According to r²SCAN, WTaLiO6 [#149] has a density of 7.19 g/cc, an energy above the lowest-energy combination of other phases of 119 meV per atom and a cohesive energy per atom of 6.39 eV/atom.

At the r2SCAN+D4 level, Zr2Te3Cl4 [Cm] shows a density of 4.52 g/cc.

At the r²SCAN level, gamma-Be2BO3F shows a density of 2.24 g/cc, an energy above the lowest-energy combination of other phases of -73 meV per atom and a cohesive energy per atom of 6.32 eV/atom.

According to r2SCAN+U+rVV10, TiFeLiI6 [#5] has a density of 4.88 g/cc and an energy above the lowest-energy combination of other phases of -3 meV per atom.

According to r²SCAN, LiCoF4 [P21/c] has a density of 3.69 g/cc, an energy above the lowest-energy combination of other phases of -22 meV per atom and a cohesive energy per atom of 4.17 eV/atom.

According to r²SCAN, ordered YOBr0.5Cl0.5 [#160] has a density of 4.35 g/cc and an energy above the lowest-energy combination of other phases of 8 meV per atom.

At the PBE level, ZnIn2S4 [Imma] shows a density of 4.57 g/cc and a cohesive energy per atom of 3.05 eV/atom. When ZnIn2S4 ((III)a layered polytype, R3m) is measured, the density is 4.42 g/cm³.

According to r²SCAN, OsV2B2 [#127] has a density of 10.40 g/cc, an energy above the lowest-energy combination of other phases of 53 meV per atom, a cohesive energy per atom of 6.65 eV/atom and a density of states at the Fermi energy of 0.64 per eV per atom.

At the r²SCAN level, BaKSb [#216] shows a density of 3.53 g/cc and a cohesive energy per atom of 2.79 eV/atom.

At the r²SCAN level, Mg2CsF5 [#74] shows a density of 3.58 g/cc, an energy above the lowest-energy combination of other phases of 151 meV per atom and a cohesive energy per atom of 4.54 eV/atom.

According to r²SCAN, ScY2C4S [#71] has a density of 4.15 g/cc, an energy above the lowest-energy combination of other phases of 167 meV per atom, a cohesive energy per atom of 6.47 eV/atom and a density of states at the Fermi energy of 0.36 per eV per atom.

According to r2SCAN+rVV10, ZrSrN2 [#166] has a density of 5.94 g/cc, an energy above the lowest-energy combination of other phases of -98 meV per atom and a cohesive energy per atom of 6.02 eV/atom.

According to r²SCAN, IrHf [#63] has a density of 17.33 g/cc, an energy above the lowest-energy combination of other phases of 57 meV per atom, a cohesive energy per atom of 7.74 eV/atom and a density of states at the Fermi energy of 0.51 per eV per atom.

At the r²SCAN level, CoLiBO3 [#9] shows a density of 3.36 g/cc, an energy above the lowest-energy combination of other phases of 46 meV per atom and a cohesive energy per atom of 5.56 eV/atom.

At the PBE level, Ti2MnCo3Sb3 [Imm2] shows a density of 7.53 g/cc, an energy above the lowest-energy combination of other phases of 40 meV per atom, a cohesive energy per atom of 4.61 eV/atom and a density of states at the Fermi energy of 0.41 per eV per atom.

At the r2SCAN+rVV10 level, EuPO3F [P21/m] shows a density of 5.40 g/cc, an energy above the lowest-energy combination of other phases of 124 meV per atom and a cohesive energy per atom of 5.62 eV/atom.